Calculations on the (100) surface of HfGeO4 [I-4m2] (5.8 Å film) with PET-MAD-S 1.6+D3(BJ) (machine-learned potential) yield a surface formation energy of 1.11 J/m^2.

With MACE-MPA-0+D3(BJ) (machine-learned potential), we obtain for the (10-10) surface of MgZnO2 [R-3m] (3.5 Å film) a surface formation energy of 1.81 J/m^2.

Calculations on a (010) slab of In$_{2}$GaSb$_{3}$ [Imm2] (film thickness 20.3 Å) with DFT (r2SCAN) yield a surface formation energy of 0.48 J/m^2.

With PET-MAD-S 1.6 (machine-learned potential), we obtain for a (001) slab of Zr$_{2}$N$_{2}$O [Pnma] (film thickness 8.4 Å) a surface formation energy of 2.07 J/m^2.

Calculations on the (100) surface of orthorhombic MnCoSi [Pnma] (5.7 Å film) with DFT (LDA) (remark: doubtful: it includes the strain energy of another functional's geometry) yield a surface formation energy of 2.85 J/m^2.

Calculations on a (100) slab of IrCoGeSi [P2$_{1}$] (film thickness 9.4 Å) with optB88-vdW (remark: doubtful: it includes the strain energy of another functional's geometry) yield a surface formation energy of 1.35 J/m^2.

With PET-MAD-S 1.6 (machine-learned potential), we obtain for a (100) slab of LaRh$_{2}$B$_{2}$C [I4/mmm] (film thickness 3.9 Å) a surface formation energy of 1.92 J/m^2.

With PET-OMat-S (machine-learned potential), we obtain for a (001) slab of SrCaSi [Pnma] (film thickness 9.0 Å) a surface formation energy of 0.54 J/m^2.

Calculations on a (010) slab of In$_{2}$AlAs$_{3}$ [Imm2] (film thickness 12.6 Å) with PET-MAD-S 1.6 (machine-learned potential) yield a surface formation energy of 0.59 J/m^2.

With AM05, we obtain for a (101) slab of NbS$_{2}$ [P4$_{2}$/mnm] (film thickness 8.7 Å) (remark: doubtful: it includes the strain energy of another functional's geometry) a surface formation energy of 0.35 J/m^2.

With DFT-PBE, we obtain for the (11-20) surface of Al2Ni [P-3m1] (8.3 Å film) a surface formation energy of 1.41 J/m^2.

With DFT-PBE, we obtain for a (11-20) slab of w-BN (film thickness 12.8 Å) a surface formation energy of 2.17 J/m^2.

Calculations on a (010) slab of InGa$_{2}$Al$_{3}$As$_{6}$ [Cm] (film thickness 12.2 Å) with PET-OMAD-S (machine-learned potential) yield a surface formation energy of 0.69 J/m^2.

With DFT-PBEsol, we obtain for a (001) slab of RuNiGeSi [P2$_{1}$] (film thickness 9.3 Å) a surface formation energy of 2.24 J/m^2.

With MACE-MPA-0 (machine-learned potential), we obtain for a (100) slab of tetragonal LaOCl (film thickness 6.1 Å) a surface formation energy of 0.78 J/m^2.

Calculations on a (001) slab of FeB-type MnB (film thickness 8.1 Å) with DFT-PBEsol yield a surface formation energy of 3.69 J/m^2.

Calculations on a (11-20) slab of BeZn$_{3}$S$_{3}$Se [R3m] (film thickness 5.6 Å) with PET-MAD-S 1.6 (machine-learned potential) yield a surface formation energy of 0.49 J/m^2.

With DFT-PBEsol, we obtain for a (100) slab of B11 TiAg (film thickness 7.2 Å) a surface formation energy of 1.84 J/m^2.

Calculations on a (110) slab of YHg [Pm-3m] (film thickness 10.4 Å) with DFT (r2SCAN) yield a surface formation energy of 1.01 J/m^2.

Calculations on a (10-10) slab of MnBi [P6$_{3}$/mmc] (film thickness 7.3 Å) with DFT-PBEsol yield a surface formation energy of 0.83 J/m^2.

With DFT (r2SCAN), we obtain for a (001) slab of WCr$_{2}$Si$_{6}$ [C222] (film thickness 19.2 Å) (remark: doubtful: it includes the strain energy of another functional's geometry) a surface formation energy of 1.96 J/m^2.

With DFT (LDA), we obtain for a (11-20) slab of AlBAs$_{2}$ [R3m] (film thickness 16.7 Å) (remark: doubtful: it includes the strain energy of another functional's geometry) a surface formation energy of 0.67 J/m^2.

With DFT-PBE, we obtain for a (10-10) slab of MgSiP$_{2}$ [R-3m] (film thickness 4.1 Å) a surface formation energy of 0.66 J/m^2.

With SevenNet-l3i5 (machine-learned potential), we obtain for the (10-10) surface of wurtzite GaN [P63mc] (13.8 Å film) a surface formation energy of 1.53 J/m^2.